| Crystal | Symmetry | Theory | Bulk modulus [GPa] |
|---|---|---|---|
| triclinic Zn₅HgS₆ | No. 1 | PET-OMAD-S (machine-learned potential) | 79 |